{"formula": "zinc-blende ZnS", "sg": "F-43m, cubic", "case": "S-on-Zn antisite defect (S_Zn), in its lowest form at each charge", "xc": "r2SCAN", "remark": "not checked against measurements", "(0/-) level relative to the valence band maximum [eV]": 1.50, "pressure derivative of the (0/-1) level position above the valence-band maximum [meV/GPa]": 10, "pressure coefficient of E_C − ε(0/-1) [meV/GPa]": 49}
{"formula": "single Sn impurity atom in glassy SiO₂ with 1 OH group to 6 Si", "case": "mean over cells' lowest sites", "xc": "DD-PBE0 on r2SCAN geometries", "remark": "not checked against measurements; the glass is a bond-switching model", "(2+/0) level relative to the valence band maximum [eV]": 5.42}
{"formula": "inverse spinel zinc orthostannate", "sg": "P4₁22, tetragonal", "case": "F atom occupying an O lattice site (F_O), on the 8d site with 3 Zn + 1 Sn neighbours at a mean 2.04 Å", "xc": "HSE06 + a hydrogenic model with r2SCAN's band mass", "remark": "the host's gap may be too narrow; this method missed its lab check", "(+/0) level relative to the valence band maximum [eV]": 3.28, "(+/0) level's depth below the conduction band minimum [eV]": 0.03}
{"formula": "an adatom of Ca on free-standing monolayer 2H-WSe2", "xc": "r2SCAN+rVV10 + SOC", "remark": "depends on the cell's size; its spin or shape changed in this method; such values missed their lab check", "(0/-) level relative to the valence band maximum [eV]": 1.74, "(0/-) level's depth below the conduction band minimum [eV]": -0.33, "(0/-1) charge transition level relative to the vacuum level [eV]": -3.35}
{"formula": "BiSbTe3", "sg": "P2/m", "case": "Mg on Bi's site, an ordered alloy", "xc": "r2SCAN+rVV10 with HSE06 band edges + a hydrogenic model with r2SCAN's band mass", "remark": "an unsure finite-size correction; spin-orbit coupling matters here, and is left out; this method missed its lab check", "(0/-) level relative to the valence band maximum [eV]": 0.00, "(0/-) level's depth below the conduction band minimum [eV]": 0.60}
{"formula": "w-indium nitride", "case": "Pb atom occupying an In lattice site (Pb_In)", "xc": "DD-RSH-CAM + a hydrogenic model with r2SCAN's band mass", "remark": "an unsure finite-size correction; spin-orbit coupling matters here, and is left out; this method missed its lab check", "(+/0) level relative to the valence band maximum [eV]": 0.68, "(+/0) level's depth below the conduction band minimum [eV]": 0.00}
{"formula": "rutile germanium dioxide", "case": "complex of a N atom occupying an O lattice site and a N atom occupying an O lattice site (N_O–N_O), in its lowest form at each charge", "xc": "DD-r2SCAN", "remark": "its two charges lie on unlike sites or axes; not checked against measurements", "(0/-) level relative to the valence band maximum [eV]": 2.95, "pressure derivative of the (0/-1) level position above the valence-band maximum [meV/GPa]": 4, "pressure coefficient of E_C − ε(0/-1) [meV/GPa]": 48}
{"formula": "hexagonal lanthanum oxide", "sg": "P-3m1, trigonal", "case": "complex of an O vacancy and an Y atom occupying a La lattice site (V_O–Y_La), in its lowest form at each charge", "xc": "r2SCAN", "remark": "its two charges lie on unlike sites or axes; not checked against measurements", "(2+/+) level relative to the valence band maximum [eV]": 3.20, "pressure derivative of the (+2/+1) level position above the valence-band maximum [meV/GPa]": 3, "pressure coefficient of E_C − ε(+2/+1) [meV/GPa]": -1}
{"formula": "cubic Al1 As8 Ga7", "sg": "F-43m, cubic", "case": "Si atom occupying an Al lattice site (Si_Al), an ordered alloy", "xc": "DD-RSH-CAM", "remark": "spin-orbit coupling matters here, and is left out; a less sure level; may be too deep; this method missed its lab check", "(+/0) level relative to the valence band maximum [eV]": 1.70, "(+/0) level's depth below the conduction band minimum [eV]": 0.01}
{"formula": "CdI2-type hafnium disulfide", "case": "Ar interstitial defect (Arᵢ)", "xc": "r2SCAN+rVV10 with HSE06 band edges", "remark": "the carriers may be the host's own; a lower state may be missing; a charge may not be stable", "(2+/0) level relative to the valence band maximum [eV]": 0.30, "(2+/0) level's depth below the conduction band minimum [eV]": 1.55}
{"formula": "FeSi-type ruthenium monosilicide", "sg": "P2₁3, cubic", "case": "Mn interstitial defect (Mnᵢ)", "xc": "r2SCAN with HSE06 band edges", "remark": "an unsure finite-size correction; a lower state may be missing; spin-orbit coupling matters here, and is left out; less sure for a partly filled d or f shell; a charge may not be stable; this method missed its lab check", "(3+/2+) level relative to the valence band maximum [eV]": 0.16, "(3+/2+) level's depth below the conduction band minimum [eV]": 0.58, "(2+/+) level relative to the valence band maximum [eV]": 0.38, "(2+/+) level's depth below the conduction band minimum [eV]": 0.36, "(+/0) level relative to the valence band maximum [eV]": 0.41, "(+/0) level's depth below the conduction band minimum [eV]": 0.33}
{"formula": "HZO", "sg": "Cmmm, orthorhombic", "case": "Re atom occupying a Zr lattice site (Re_Zr)", "xc": "DD-RSH-CAM", "remark": "spin-orbit coupling matters here, and is left out; less sure for a partly filled d or f shell; a charge may not be stable; the carriers may be the host's own", "(2-/3-) level relative to the valence band maximum [eV]": 6.33, "(2-/3-) level's depth below the conduction band minimum [eV]": 0.19}
{"formula": "zinc-blende CdTe", "sg": "F-43m", "case": "Ni on Cd's site", "xc": "HSE06", "remark": "spin-orbit coupling matters here, and is left out; less sure for a partly filled d or f shell; this method missed its lab check", "(0/-) level relative to the valence band maximum [eV]": 1.04, "(0/-) level's depth below the conduction band minimum [eV]": 0.53, "measured": "CdTe (F-43m): defect level below the conduction band = 0.92 eV (for Ni, deep acceptor, Cd site)"}
{"formula": "rhombohedral Sb2Te3", "sg": "R-3m", "case": "B on Te's site, on the 6c site with 3 Sb neighbours at a mean 3.00 Å", "xc": "DD-RSH-CAM + a hydrogenic model with r2SCAN's band mass", "remark": "an unsure finite-size correction; spin-orbit coupling matters here, and is left out; this method missed its lab check", "(0/-) level relative to the valence band maximum [eV]": 0.00, "(0/-) level's depth below the conduction band minimum [eV]": 0.28}
{"formula": "cubic Cd1 Mg3 Te4", "sg": "P-43m, cubic", "case": "P atom occupying a Te lattice site (P_Te), an ordered alloy", "xc": "r2SCAN+rVV10 with HSE06 band edges + a polaron self-interaction correction", "remark": "spin-orbit coupling matters here, and is left out; a charge may not be stable; the host's gap may be too narrow; this method missed its lab check", "(0/-) level relative to the valence band maximum [eV]": 0.70, "(0/-) level's depth below the conduction band minimum [eV]": 2.05}
{"formula": "monoclinic Al7 N8 Sc1", "sg": "Cm, monoclinic", "case": "Pd atom occupying an Al lattice site (Pd_Al), an ordered alloy, on the 2a site with 4 N neighbours at a mean 1.91 Å", "xc": "r2SCAN with HSE06 band edges", "remark": "less sure for a partly filled d or f shell; an unsure finite-size correction; the host's gap may be too narrow", "(2-/3-) level relative to the valence band maximum [eV]": 4.19, "(2-/3-) level's depth below the conduction band minimum [eV]": 1.16}
{"formula": "cubic strontium titanate", "case": "Mo atom occupying a Sr lattice site (Mo_Sr)", "xc": "r2SCAN with HSE06 band edges", "remark": "less sure for a partly filled d or f shell; the host's gap is unsure", "(2+/+) level relative to the valence band maximum [eV]": 2.85, "(2+/+) level's depth below the conduction band minimum [eV]": 0.48}
{"formula": "cubic Y2O3", "sg": "Ia-3", "case": "interstitial Co", "xc": "r2SCAN with HSE06 band edges", "remark": "a lower state may be missing; less sure for a partly filled d or f shell; an unsure finite-size correction; the host's gap may be too narrow", "(3+/2+) level relative to the valence band maximum [eV]": 1.10, "(3+/2+) level's depth below the conduction band minimum [eV]": 4.55}
{"formula": "monoclinic zirconia", "sg": "P2₁/c, monoclinic", "case": "complex of a Sr atom occupying a Zr lattice site and a C atom occupying an O lattice site (Sr_Zr–C_O), in its lowest form at each charge", "xc": "r2SCAN", "remark": "its two charges lie on unlike sites or axes; not checked against measurements", "(2+/0) level relative to the valence band maximum [eV]": 2.46, "pressure derivative of the (+2/0) level position above the valence-band maximum [meV/GPa]": -3, "pressure coefficient of E_C − ε(+2/0) [meV/GPa]": 3}
{"formula": "diamond cubic Si", "sg": "Fd-3m", "case": "Bi on Si's site next to interstitial Cl, net spin 1 μB at charge +1 and 0 μB at charge 0", "xc": "r2SCAN", "remark": "it has rearranged away from the named sites; one charge is never the lowest (negative U); the pair isn't bound at some charges; this method missed its lab check", "(+/0) level relative to the valence band maximum [eV]": 0.23, "(+/0) level's depth below the conduction band minimum [eV]": 0.55}
{"formula": "cubic Al8 As7 Sb1", "sg": "F-43m, cubic", "case": "Mo interstitial defect (Moᵢ), an ordered alloy", "xc": "HSE06", "remark": "a lower state may be missing; less sure for a partly filled d or f shell; a charge may not be stable; this method missed its lab check", "(2+/+) level relative to the valence band maximum [eV]": 0.24, "(2+/+) level's depth below the conduction band minimum [eV]": 1.42}
{"formula": "sapphire (alumina)", "case": "W atom occupying an Al lattice site (W_Al), net spin 2 μB at charge +1 and 3 μB at charge 0", "xc": "HISS", "remark": "a lower state was found; this method missed its lab check", "(+/0) level relative to the valence band maximum [eV]": 4.87, "(+/0) level's depth below the conduction band minimum [eV]": 4.58}
{"formula": "c-boron arsenide", "case": "Mn atom occupying a B lattice site (Mn_B), in its lowest form at each charge", "xc": "HSE06", "remark": "not checked against measurements", "(+/0) level relative to the valence band maximum [eV]": 0.03, "pressure derivative of the (+1/0) level position above the valence-band maximum [meV/GPa]": 3, "pressure coefficient of E_C − ε(+1/0) [meV/GPa]": -9}
{"formula": "monoclinic gallium oxide", "case": "complex of a Ga vacancy and a N atom occupying an O lattice site (V_Ga–N_O), on the Ga site with 4 O neighbours at a mean 1.84 Å and the O site with 3 Ga neighbours at a mean 1.87 Å, net spin 1 μB at charge -1 and 0 μB at charge -2, in a metastable form at charge -1", "xc": "HSE06", "remark": "one charge is never the lowest (negative U)", "(-/2-) level relative to the valence band maximum [eV]": 2.24, "(-/2-) level's depth below the conduction band minimum [eV]": 1.97}
{"formula": "Si2CN4", "sg": "Aea2", "case": "Au on Si's site", "xc": "HSE06", "remark": "spin-orbit coupling matters here, and is left out; less sure for a partly filled d or f shell; the host's gap may be too narrow", "(0/-) level relative to the valence band maximum [eV]": 1.48, "(0/-) level's depth below the conduction band minimum [eV]": 4.30, "(-/2-) level relative to the valence band maximum [eV]": 2.66, "(-/2-) level's depth below the conduction band minimum [eV]": 3.12, "(2-/3-) level relative to the valence band maximum [eV]": 3.90, "(2-/3-) level's depth below the conduction band minimum [eV]": 1.89}
{"formula": "wurtzite aluminum nitride", "sg": "P6₃mc, hexagonal", "case": "Mo atom occupying an Al lattice site (Mo_Al), net spin 0 μB at charge +3 and 1 μB at charge +2", "xc": "HSE06", "(3+/2+) level relative to the valence band maximum [eV]": 1.00, "(3+/2+) level's depth below the conduction band minimum [eV]": 4.59}
{"formula": "ZrSiO4", "sg": "I41/amd", "case": "Ce on Si's site", "xc": "r2SCAN with HSE06 band edges + a polaron self-interaction correction", "remark": "less sure for a partly filled d or f shell; a charge may not be stable; the host's gap may be too narrow; not checked against measurements", "(+/0) level relative to the valence band maximum [eV]": 1.22, "(+/0) level's depth below the conduction band minimum [eV]": 5.23}
{"formula": "cubic Al1 Ga3 P4", "sg": "P-43m, cubic", "case": "Si interstitial defect (Siᵢ), an ordered alloy", "xc": "r2SCAN with HSE06 band edges", "remark": "a lower state may be missing; the guest may have taken a host atom's site; an unsure finite-size correction", "(4+/2+) level relative to the valence band maximum [eV]": 0.47, "(4+/2+) level's depth below the conduction band minimum [eV]": 1.81}
{"formula": "cubic S3 Se1 Zn4", "sg": "P-43m, cubic", "case": "Ag interstitial defect (Agᵢ), an ordered alloy", "xc": "HSE06", "remark": "a lower state may be missing; less sure for a partly filled d or f shell; a charge may not be stable; the host's gap may be too narrow; this method missed its lab check", "(+/-) level relative to the valence band maximum [eV]": 2.99, "(+/-) level's depth below the conduction band minimum [eV]": 0.04}
{"formula": "α-quartz silica", "sg": "P3₂21, trigonal", "case": "complex of a H interstitial defect and an O vacancy (Hᵢ–V_O), net spin 0 μB at charge +3 and 1 μB at charge +2", "xc": "HSE06", "remark": "one charge is never the lowest (negative U); the pair isn't bound at some charges; an unsure charge correction", "(3+/2+) level relative to the valence band maximum [eV]": 3.20, "(3+/2+) level's depth below the conduction band minimum [eV]": 4.62}
{"formula": "monoclinic Al7 In1 N8", "sg": "Cm, monoclinic", "case": "K atom occupying an Al lattice site (K_Al), an ordered alloy, on the 2a site with 4 N neighbours at a mean 1.91 Å", "xc": "DD-RSH-CAM", "remark": "a lower state may be missing", "(+/0) level relative to the valence band maximum [eV]": 1.52, "(+/0) level's depth below the conduction band minimum [eV]": 3.70, "(0/-) level relative to the valence band maximum [eV]": 2.00, "(0/-) level's depth below the conduction band minimum [eV]": 3.22}
{"formula": "tetragonal Mg1 Se2 Zn1", "sg": "P-4m2, tetragonal", "case": "As atom occupying a Mg lattice site (As_Mg), an ordered alloy", "xc": "HSE06", "remark": "the host's gap may be too narrow", "(2+/+) level relative to the valence band maximum [eV]": 0.45, "(2+/+) level's depth below the conduction band minimum [eV]": 2.49, "(+/0) level relative to the valence band maximum [eV]": 1.99, "(+/0) level's depth below the conduction band minimum [eV]": 0.95, "(0/-) level relative to the valence band maximum [eV]": 2.45, "(0/-) level's depth below the conduction band minimum [eV]": 0.49}